Simulation summary

[DFT (r2SCAN)] Fe₂IrSi in F4̄3m, no. 216: net magnetic moment = 1.3 μB/atom
[DFT (PBE)] ZrTi₂ in P6₃/mmc, no. 194: net magnetic moment = 0.4 μB/atom
[r2SCAN+rVV10] KMn2NS in I4mm: net magnetic moment = 0.0 μB/atom
[r2SCAN+U] MnCr₂O₈ in Pnnm, no. 58: net magnetic moment = 0.0 μB/atom
[DFT (r2SCAN)] Yb₃Ni₂Si₂ in R3̄m, no. 166: net magnetic moment = 0.1 μB/atom
[DFT (r2SCAN)] YPt₂Ga₃ in P6/mmm, no. 191: net magnetic moment = 0.0 μB/atom
[r2SCAN+U] Li₂CrCl₄ in C2/c, no. 15: net magnetic moment = 0.0 μB/atom
[DFT (r2SCAN)] Rb3VTe4 in I-43m: net magnetic moment = 0.0 μB/atom
[DFT (r2SCAN)] Hf₇Ti₂P in P6̄m2, no. 187: net magnetic moment = 0.0 μB/atom
[r2SCAN+rVV10] Cu2HgHfTe4 in P-42m: net magnetic moment = 0.0 μB/atom
[DFT (r2SCAN)] RbAg₂NbS₄ in C2, no. 5: net magnetic moment = 0.0 μB/atom
[DFT (r2SCAN)] MnPO4·H2O in C2/c: net magnetic moment = 0.0 μB/atom
[r2SCAN+U] MnCrGeO₆ in Pm, no. 6 (remark: the magnetic order is undecided): net magnetic moment = 0.0 μB/atom
[DFT (r2SCAN)] NaLaSnS₄ in P4₁22, no. 91: net magnetic moment = 0.0 μB/atom
[DFT (r2SCAN)] Gd₂FeOs₃ in R3̄m, no. 166: net magnetic moment = 1.9 μB/atom
[r2SCAN+rVV10] Cu₂HgSCl₂ in C2/m, no. 12: net magnetic moment = 0.0 μB/atom
[DFT (r2SCAN)] B31 manganese phosphide: net magnetic moment = 0.0 μB/atom; vs experiment: saturation moment per atom = 0.65 μB (single crystal, 0 K)
[hybrid DFT (HSE06)] RbMn₂Zn₂As₃ in P4mm, no. 99: net magnetic moment = 0.0 μB/atom
[DFT (r2SCAN)] BN (boron nitride) in P6̄m2, no. 187: net magnetic moment = 0.0 μB/atom
[DFT (r2SCAN)] Cs₃K₄Pb₈ in R3̄m, no. 166: net magnetic moment = 0.0 μB/atom
[r2SCAN+rVV10] ordered Mg₀.₇₅Zn₀.₂₅S in Cmmm, no. 65: net magnetic moment = 0.0 μB/atom
[r2SCAN+U] RbTiF5 in P21: net magnetic moment = 0.0 μB/atom
[r2SCAN+rVV10] KAgS in Fddd, no. 70: net magnetic moment = 0.0 μB/atom
[DFT (PBE)] WCo₃B₂ in P6/mmm, no. 191: net magnetic moment = 0.0 μB/atom
[DFT (r2SCAN)] EuZnSbH in P4/nmm, no. 129: net magnetic moment = 1.7 μB/atom
[DFT (r2SCAN)] BaMgThO₄ in Cmc2₁, no. 36: net magnetic moment = 0.0 μB/atom
[DFT (r2SCAN)] wurtzite-derived cadmium germanium nitride: net magnetic moment = 0.0 μB/atom
[DFT (r2SCAN)] LiEuGaS₃ in C2/m, no. 12 (remark: the magnetic order is undecided): net magnetic moment = 1.2 μB/atom
[r2SCAN+D4] C₂H₅S₂Cl₉ in P1, no. 1: net magnetic moment = 0.0 μB/atom
[DFT (r2SCAN)] Fe3AlO6 in R3: net magnetic moment = 0.5 μB/atom
[DFT (r2SCAN)] YCu₃Al₄O₁₂ in Ia3̄, no. 206 (remark: the magnetic order is undecided): net magnetic moment = 0.3 μB/atom
[r2SCAN+rVV10] RbCuWS₄ in I4̄, no. 82: net magnetic moment = 0.0 μB/atom